DFT results

## bare RuAl (110) substrate, surface Ru atom (bonded to 6 Al and 4 Ru, and to 3 C and Ru of the adsorbate; 0.4 Å above the adsorbate-free surface's top heavy atom) beside intact adsorbed Ru(EtCp)2, at a coverage of 1.00/nm²
r2SCAN+rVV10 results
remark: partly dissociated, with a bond stretched by over 18%; at best metastable, as a reacted form is lower
Ru–Ru(adsorbate) bond length: 3.04 Å